Simulation summary

β-Si₃N₄(0001) termination carrying 6.0 NH₂ + 6.0 NH per nm², N atom (in C9H17N2Zr; bonded to 2 C and Zr; accepting an H bond from N; one of 2 alike) of the adsorbed product of the step N-H* + ZrCp(NMe2)3 → N-Zr(C5H5)(NMe2)2* + HNMe2, adsorbed at a surface density of 0.67 × 10¹⁴ per cm² by HSE06 ΔSCF on r²SCAN+rVV10 geometries (remark: its lab check passed, but had no case like this; the product may have lower forms) => N 1s core-electron binding energy (CEBE) from the adsorbate-free substrate's vacuum level on a scale anchored to one measured line 401.86 eV, N 1s binding energy shift relative to the substrate peak 1.43 eV